| crystal | space group | functional | result |
|---|---|---|---|
| Bi2MnTiO6 | P21 | r²SCAN+U, an upper bound | stabilisation energy of the polar phase relative to the non-polar reference 16.4 meV per atom; barrier height ΔE for switching the polarization from +P to −P 17.0 meV per atom |
| Bi2GaO5 | C2/c | r²SCAN | net magnetic moment μ 0.00 μ_B/atom |